Calculated properties

| Compound | Space group | Theory | Remark | Calculated band gap [eV] | experiment |
|---|---|---|---|---|---|
| clinoenstatite (MgSiO₃) | - | HSE06 | - | 6.73 | MgSiO3 (enstatite, Pbca): band gap = 8.8 eV (300 K, normal-incidence specular reflectance) |
| LiGaGe | P6₃mc | r²SCAN+rVV10 | - | 0.00 | - |
| V8Tc | I4/mmm | r²SCAN | - | 0.00 | - |
| SrMg₂N₂ | P3̄m1 | DD-RSH-CAM with spin-orbit coupling | - | 3.32 | - |
| spinel Cu₂GeO₄ | - | HSE06 | - | 3.97 | - |
| CuCd2InS4 | I-42m | an optimally tuned hybrid with spin-orbit coupling | - | 1.73 | - |
| NdTa₂O₆F | Imma | HSE06 | 4f levels left out | 4.78 | - |
| Sc₄V₂₃FeGe₂₄ | C2 | r²SCAN | - | 0.00 | - |